DFT results

Crystal & Space group & Method & Result & measured \\
\hline
trigonal Tl₂TeO₆ & P312, #149 & r2SCAN meta-GGA & density 8.68 g/cm³; cohesive energy 3.47 eV/atom; states at Fermi level 0.025 per eV per atom & - \\
hexagonal Th₇Ni₃ & P6₃mc, #186 & r2SCAN meta-GGA & density 11.55 g/cm³; cohesive energy 5.81 eV/atom; states at Fermi level 1.08 per eV per atom & - \\
orthorhombic RbBaSi₄ & C222₁, #20 & r2SCAN meta-GGA & density 3.61 g/cm³; energy above competing phases 140 meV/atom; cohesive energy 3.71 eV/atom; states at Fermi level 0.55 per eV per atom & - \\
cubic Co₄Be₃As & Im3̄m, #229 & DFT (PBEsol) & density 7.58 g/cm³; states at Fermi level 0.24 per eV per atom & - \\
tetragonal Ni₃Be & P4/mmm, #123 & r2SCAN meta-GGA & density 8.01 g/cm³; energy above competing phases 18 meV/atom; cohesive energy 4.65 eV/atom; states at Fermi level 0.72 per eV per atom & - \\
triclinic AlB₃O₆ & P1, #1 & r2SCAN meta-GGA & density 3.12 g/cm³; energy above competing phases 82 meV/atom; cohesive energy 6.59 eV/atom & - \\
hexagonal Nb₂Fe₃Ga & P6₃/mmc, #194 & r2SCAN meta-GGA & density 8.43 g/cm³; energy above competing phases 3 meV/atom; cohesive energy 5.14 eV/atom; states at Fermi level 0.98 per eV per atom & - \\
monoclinic Tl₂MgHfS₄ & C2/c, #15 & r2SCAN+rVV10 & density 6.74 g/cm³; energy above competing phases 13 meV/atom; cohesive energy 4.48 eV/atom & - \\
orthorhombic Li₅CuAs₂ & Pmma, #51 & r2SCAN+rVV10 & density 3.39 g/cm³; energy above competing phases 13 meV/atom; cohesive energy 2.98 eV/atom & - \\
orthorhombic LuSBr & Pmmn, #59 & r2SCAN meta-GGA & density 5.39 g/cm³; energy above competing phases -18 meV/atom & density = 5.67 g/cm³ (FeOCl type, X-ray density) \\
rhombohedral Ca₂Ni₆Cu & R3̄m, #166 & DFT (PBE) & density 6.31 g/cm³; energy above competing phases -1 meV/atom; cohesive energy 4.14 eV/atom; states at Fermi level 0.86 per eV per atom & - \\
Ba2NiMoO6 & P-3m1 & r2SCAN+U & density 6.05 g/cm³; energy above competing phases 130 meV/atom & - \\
BaCdAsF & P4/nmm & r2SCAN meta-GGA & density 6.08 g/cm³; energy above competing phases -20 meV/atom; cohesive energy 3.81 eV/atom & - \\
Zr6IrPb & Pm-3 & r2SCAN meta-GGA & density 9.26 g/cm³; energy above competing phases 69 meV/atom; cohesive energy 5.85 eV/atom; states at Fermi level 1.16 per eV per atom & - \\
hexagonal TaMoB₄ & P6/mmm, #191 & r2SCAN meta-GGA & density 9.93 g/cm³; energy above competing phases 129 meV/atom; cohesive energy 6.87 eV/atom; states at Fermi level 0.36 per eV per atom & - \\
orthorhombic Na₂Mg₂TeO₆ & C222₁, #20 & r2SCAN meta-GGA & density 4.00 g/cm³; energy above competing phases 9 meV/atom; cohesive energy 4.38 eV/atom & - \\